* BaCo3(P2O7)2 in P21/c: r2SCAN+U isochoric specific heat at 298 K 0.550 J/(g K)
* chalcopyrite ZnGeP₂ in No. 122: DFT-r2SCAN isochoric specific heat at 298 K 0.436 J/(g K)